DFT results

one-shot HSE06 on r2SCAN+rVV10 orbitals and geometries gives a slab model of the orthorhombic Pca21 ZrO2 (111) surface (free-standing, 5 cation layers) (polar along c, peroxide formed by adding 1 O to each face of the 46 Å² cell) (remark: not checked against measurements) a ΔE_bulk of the parent phase relative to the m-phase (P21/c) of 62.4 meV per cation. one-shot HSE06 on r2SCAN+rVV10 orbitals and geometries gives a free-standing (001) slab of tetragonal (P42/nmc) HfO2 with 6 cation layers (hkl in the 3.6 × 3.6 × 5.2 Å cell setting, NH-for-O substitution at 2 per 25 Å² on each face) (remark: not checked against measurements) a ΔE_bulk of the parent phase relative to the m-phase (P21/c) of 155.5 meV per cation. HSE06 on r2SCAN+rVV10 geometries gives a free-standing (112) slab of tetragonal (P42/nmc) Hf0.5Zr0.5O2 with 3 cation layers (indices w.r.t. 3.6×3.6×5.2 Å cell, alt. Hf/Zr planes, clean, symmetry locked) (remark: not checked against measurements) a ΔE_bulk of the parent phase relative to the m-phase (P21/c) of 124.8 meV per cation.